compound	functional	interface energy [J/m²]
TaPd$_{2}$/6H-SiC(000$\bar{1}$)	r2SCAN	1.38